compound  symmetry  functional  remark  result
Ti₂CrIr₂PdAl₂  #115  r2SCAN  -  absorption of a small sphere in water (400 to 700 nm) 10 μm²/μm³; absorption of a small sphere in water (700 to 1350 nm) 5.5 μm²/μm³
ScMnRu₂  #123  r2SCAN  -  states at the Fermi level per eV per atom of its element (Sc 3d) 0.32; states at the Fermi level per eV per atom of its element (Mn 3d) 0.50; states at the Fermi level per eV per atom of its element (Ru 4d) 0.68
Mg₄SiTe₆  #9  r²SCAN+rVV10  -  electron density of states mass 0.27 m_e; effective density of conduction states at 300 K 3.6e+18 per cm³; distance to the next conduction band 0.87 eV; hole mass 0.70 m_e; hole density of states mass 0.85 m_e; effective density of valence states at 300 K 2e+19 per cm³
Na₃SiS₃  #14  r2SCAN  -  hole mass (at 16° from the normal to the bc plane) 0.58 m_e; hole mass (along b) 2.1 m_e; hole mass (at 16° from c) 3.1 m_e
Y₂Ni₃PtP₄  #115  r2SCAN  -  nearest neighbours (Ni–P) 2.24 Å; nearest neighbours (Pt–P) 2.40 Å; nearest neighbours (Y–P) 2.98 Å
Th(SO₄)(OH)₂  #62  r²SCAN+SOC  -  valence spin splitting 0.00 meV; valence spin splitting coefficient α 0.00 eV Å; conduction spin splitting 0.00 meV; conduction spin splitting coefficient α 0.00 eV Å
CaCu₃Al₂  #65  r2SCAN  -  shear modulus 55.2 GPa; Young's modulus 139 GPa; Poisson ratio 0.25; density 4.91 g/cm³; hydrostatic bulk modulus 93.3 GPa; universal anisotropy index 0.16
MnPd6Sb2  C2/m  r2SCAN  -  states at the Fermi level 0.40 per eV per atom
Li₂LaIrH₈  #147  HSE06  -  calculated band gap 2.95 eV
La₂Ru₃Ga₅  #72  r2SCAN  -  formation energy -0.55 eV per atom
Sc2O2S  P-3m1  r2SCAN  -  mean electron effective mass 0.83 electron masses
C11H8N2OPbS  P-1  r²SCAN+rVV10  -  electron mass (at 10° from a) 4.0 m_e; electron mass (at 10° from the normal to the ab plane) 12 m_e; electron mass (at 7° from the normal to the ac plane) 47 m_e
SrPt  #62  r2SCAN  -  volume 26.4 Å³ per atom
C₁₄H₁₄Mn₂N₂O₁₆P₂  #2  r²SCAN+rVV10  -  net magnetic moment 0.00 μB per atom
NdBr2Cl  Cmcm  r²SCAN+rVV10 shifted to the HSE06 gap  4f levels left out  onset of direct absorption at 1 per μm 4.66 eV; calculated onset above band gap 0.53 eV; onset of direct absorption at 10 per μm 5.08 eV; direct absorption at 589 nm 0.00 per μm; efficiency of an ideal solar cell 0.5 μm thick by direct absorption 0.0 %
NaEuCl₄  #13  r²SCAN+rVV10  -  calculated least direct gap 0.22 eV